Simulation summary

crystal & symmetry & system & theory & remark & result \\
\hline
HfN (hafnium nitride) & Fm$\bar{3}$m, No. 225 & Cd$_\text{Hf}$ & RPBE on r2SCAN geometries & not checked against measurements & Cd impurity formation energy, referenced to bulk Cd and bulk Hf 4.29 eV \\
Nb$_{2}$N (diniobium nitride) & P$\bar{3}$1m, No. 162 & Ta$_\text{i}$ & optB86b-vdW on r2SCAN geometries & not checked against measurements; a lower, disordered structure isn't counted; it pushes an atom of Nb off its site & solution energy of Ta relative to bulk Ta 7.61 eV \\